Simulation summary

| compound | symmetry | theory | result | experiment |
|---|---|---|---|---|
| IrPrSi | P4/nmm | PBEsol | density 10.39 g/cm³; mean distance to the nearest neighbour 2.639 Å; lattice constant a 4.053 Å; lattice constant c 7.026 Å; mean distance from the Ir site to its 4 nearest neighbours 2.441 Å | - |
| CN2Pb | P6_3/mmc | r2SCAN | density 5.889 g/cm³; mean distance to the nearest neighbour 1.586 Å; lattice constant a 3.977 Å; lattice constant c 10.18 Å; mean distance from the Pb site to its 6 nearest neighbours 2.645 Å | CN2Pb (Pnma): density = 6.6 g/cm³ (293 K) |